Within r2SCAN+D3(BJ), monoclinic ordered InSe₀.₂₅S₁.₇₅ (Cm, No. 8) is found to have a highest zone-centre vibration of the computed cell of 491.8 cm⁻¹ and an energy of mixing from InSe2 and InS2 in the C2/m structure of 7.488 meV/atom.

Within PET-MAD-S 1.6 (machine-learned potential), orthorhombic ordered CaAl₃.₅Ga₀.₅ (C222, No. 21) is found to have a highest zone-centre vibration of the computed cell of 415.2 cm⁻¹.

Within SevenNet-l3i5 (machine-learned potential), tetragonal CsK₃Ag₄F₁₂ (P422, No. 89) is found to have a highest zone-centre vibration of the computed cell of 393.1 cm⁻¹ and an energy of mixing from CsAgF3 and KAgF3 in the I4/mcm structure of -0.611 meV/atom.

tetragonal Nb₂MoW₃Cr₂N₄ (I4mm, No. 107) was studied in SevenNet-l3i5 (machine-learned potential), where its highest zone-centre vibration of the computed cell equals 792.2 cm⁻¹ and its energy of mixing from NbMo2CrN2 and NbW2CrN2 in the P4mm structure equals 2.871 meV/atom.

Within PET-OMat-S (machine-learned potential), trigonal Co₃Si₂Ge (P3̄m1, No. 164) is found to have a highest zone-centre vibration of the computed cell of 312.0 cm⁻¹.

Within PBEsol, cubic BST 50/50 (BaSrTi₂O₆) (Fm3̄m, No. 225) is found to have a highest zone-centre vibration of the computed cell of 787.4 cm⁻¹.

Within PET-OMAD-S (machine-learned potential), orthorhombic SrCa₅V₄O₁₄ (Amm2, No. 38) is found to have a highest zone-centre vibration of the computed cell of 813.0 cm⁻¹.

Within PET-OMAD-S (machine-learned potential), tetragonal YNbSe₄ (I4₁/a, No. 88) is found to have a highest zone-centre vibration of the computed cell of 293.8 cm⁻¹.

orthorhombic Ce₂Cu₂O₂TeS (Imma, No. 74) was studied in SevenNet-0 (machine-learned potential), where its highest zone-centre vibration of the computed cell equals 399.6 cm⁻¹ and its energy of mixing from CeCuOTe and CeCuOS in the P4/nmm structure equals 18.78 meV/atom.

Within PET-OMat-S (machine-learned potential), monoclinic Co₅NiB₂ (C2, No. 5) is found to have a highest zone-centre vibration of the computed cell of 530.4 cm⁻¹.

Within PET-OMat-S (machine-learned potential), orthorhombic FeMn₂Co₃Pt₄ (Amm2, No. 38) is found to have a highest zone-centre vibration of the computed cell of 286.0 cm⁻¹.

Within SevenNet-l3i5 (machine-learned potential), tetragonal Ta₁₀MoWCo₈ (I4/mmm, No. 139) is found to have a highest zone-centre vibration of the computed cell of 220.9 cm⁻¹ and an energy of mixing from Ta5MoCo4 and Ta5WCo4 in the P4/mmm structure of -0.006 meV/atom.

Within PBEsol, cubic BaSrTiSnO₆ (F4̄3m, No. 216) is found to have a highest zone-centre vibration of the computed cell of 783.4 cm⁻¹, a shear modulus (Hill average) of 101.4 GPa, a Young's modulus (Hill average) of 253.2 GPa, a Poisson's ratio (Hill average) of 0.248, a longitudinal speed of sound in a polycrystal of 6.960 km/s and a transverse speed of sound in a polycrystal of 4.027 km/s.

Within MACE-MPA-0 (machine-learned potential), rhombohedral LaLuGa₂O₆ (R32, No. 155) is found to have a highest zone-centre vibration of the computed cell of 671.9 cm⁻¹.

PbCd3SnTe5 (Cm) was studied in PET-OMat-S (machine-learned potential), where its highest zone-centre vibration of the computed cell equals 120.2 cm⁻¹.

Within SevenNet-0 (machine-learned potential), monoclinic ZrTa₃Pt₂Ge₄ (Cm, No. 8) is found to have a highest zone-centre vibration of the computed cell of 240.9 cm⁻¹.

Within SevenNet-0+D3(BJ) (machine-learned potential), tetragonal Ba₃Pb₅O₈ (I4mm, No. 107) is found to have a highest zone-centre vibration of the computed cell of 417.4 cm⁻¹.

trigonal NiPt₂I₉ (P321, No. 150) was studied in MACE-MPA-0 (machine-learned potential), where its highest zone-centre vibration of the computed cell equals 146.6 cm⁻¹.

Within SevenNet-0 (machine-learned potential), tetragonal Sc₈Ru₂ZnCu (I4/mmm, No. 139) is found to have a highest zone-centre vibration of the computed cell of 197.3 cm⁻¹ and an energy of mixing from Sc4RuZn and Sc4RuCu in the P4/mmm structure of 4.638 meV/atom.

MnFe3Au8Zn4 (Pm-3m) was studied in MACE-MPA-0 (machine-learned potential), where its highest zone-centre vibration of the computed cell equals 178.5 cm⁻¹ and its energy of mixing from MnAu2Zn and FeAu2Zn in the Fm-3m structure equals -7.334 meV/atom.

monoclinic CaSn₂Ge₂O₉ (C2, No. 5) was studied in MACE-MPA-0 (machine-learned potential), where its highest zone-centre vibration of the computed cell equals 798.4 cm⁻¹ and its energy of mixing from CaGe4O9 and CaSn4O9 in the C2 structure equals 39.68 meV/atom.

monoclinic As₄SeS₃Br₄ (Cm, No. 8) was studied in PET-OMat-S+D3(BJ) (machine-learned potential) (remark: doubtful: it relaxed to a cell whose proportions differ from the given one's by over 8%), where its highest zone-centre vibration of the computed cell equals 325.9 cm⁻¹ and its energy of mixing from AsSBr and AsSeBr in the P21/m structure equals 1.299 meV/atom.

Within PBEsol, tetragonal lead metastannate (PbSnO₃) (P4mm, No. 99) is found to have a highest zone-centre vibration of the computed cell of 760.0 cm⁻¹.

monoclinic BaSeAsPO₈ (Cm, No. 8) was studied in PBEsol, where its highest zone-centre vibration of the computed cell equals 1097 cm⁻¹.